Computed values

VO2 (P-1), (010) surface, 15.0 Å film; PBEsol; surface energy γ 0.52 J m-2
monoclinic ordered LiSrAs0.75P0.25 (Pm, #6); PET-OMAD-S (machine-learned potential); isotropic shear modulus μ (Hill approximation) 28.26 GPa; E_VRH 68.47 GPa; highest phonon frequency at q = 0 for the cell used in the calculation 360.6 cm⁻¹; E_mix (ref. LiSrAs and LiSrP, both Pnma) 1.541 meV per atom; Poisson's ratio (Hill) 0.211; isotropic aggregate VP 4.412 km s⁻¹
monoclinic BaAg2GeSeS3 (Cm, #8); revTPSS; calculated energy gap 0.56 eV
Cs2AgCl (Cmcm); r2SCAN; a-axis lattice constant 5.110 angstrom; b-axis lattice constant 28.18 angstrom; unit-cell parameter c 4.957 angstrom
(11-20)-oriented rhombohedral VTlF2 surface (R-3m, #166), 9.8 Å thin film; r2SCAN; calculated energy gap 0.00 eV
Hg2SnSiAs4 (Fmm2); r2SCAN; average DOS within approximately ±0.4 eV of the Fermi level 0.145 states/eV per atom
tetragonal ordered Cs0.5Rb0.5HBr2 (I422, #97); rSCAN (remark: doubtful: it includes the strain energy of another functional's geometry); ΔHf -1.26 eV atom⁻¹
trigonal InSbSe3 (P3m1, #156), nanosheet, 1L nanosheet; LDA; calculated energy gap 0.69 eV; vs expt.: bulk InSbSe3 (α, orthorhombic): band gap 1.1 eV
tetragonal ordered Hg0.5Zn0.5S (I-42d, #122); r2SCAN; isotropic shear modulus μ (Hill approximation) 23.74 GPa; E_VRH 63.83 GPa; elastic tensor component C11 88.49 GPa; elastic tensor component C12 59.85 GPa; elastic tensor component C13 58.69 GPa; elastic tensor component C33 83.15 GPa
trigonal ZrSn3S7Se (P3m1, #156), neutral V_Sn (site 2 of 3), 36-atom supercell, elemental reference states; HSE06+D3(BJ) (remark: doubtful: it includes the strain energy of another functional's geometry); E_form 6.40 eV
G-phase MnAl12, Li_Mn, substitution level 1/4; PBEsol; substitution energy E_sub 1.88 eV
Zr5NO2, (110) film, about 10 Å thick (on the ordered crystal's own axes), with Se for the outermost O; r2SCAN; work function 3.40 eV
GeC (P2/m), sheet, 3 layers; HISS; ionisation energy 5.00 eV
VW3Cr4 (P4/mmm); HSE06 (remark: doubtful: it includes the strain energy of another functional's geometry); ΔHf 0.45 eV atom⁻¹
monoclinic Ni4Au (C2/m, #12); r2SCAN; average volume per atom 12.0 Å^3/atom
Ir2Rh (Immm); r2SCAN; average volume per atom 14.0 Å^3/atom
AsP3 (R3m), Si substituting for As, 1 in 16; SevenNet-l3i5 (machine-learned potential) (remark: doubtful: it includes the strain energy of another functional's geometry); substitution energy E_sub 0.24 eV
hexagonal HfTaPd6 (P63/mmc, #194), neutral C_i, supercell of 32 atoms; TM; average DOS within approximately ±0.4 eV of the Fermi level 0.364 states/eV per atom
(001)-oriented monoclinic NaO2Cl surface (C2/c, #15), 11.4 Å thin film; PBEsol; electron affinity χ 2.54 eV
Sr2Cd11C13N26 (P-1), far pair; HSE06; calculated widest band gap in the vicinity of the Fermi level 3.678 eV; calculated E_LUMO − E_HOMO 3.678 eV; E_int of the pair (< 0 for attraction) -0.050 eV
tetragonal BaAu2Ga2 (I4/mmm, #139), neutral V_Ga, 25-atom supercell, elemental reference states; PBEsol; E_form 1.07 eV
orthorhombic Al2SSe2 (Imm2, #44), neutral S_i, supercell of 45 atoms; HSE06; calculated widest band gap in the vicinity of the Fermi level 3.149 eV; calculated E_LUMO − E_HOMO 3.149 eV
FeSi-type RuSi (P213), W substituting for Ru, 1 in 16; B3PW91 (remark: doubtful); calculated E_LUMO − E_HOMO 0.000 eV; cell spin magnetic moment 0.500 μ_B; maximum spin magnetic moment on a single atom 0.191 μ_B
triclinic Cd6TeSe5 (P1, #1); LDA; calculated energy gap 0.00 eV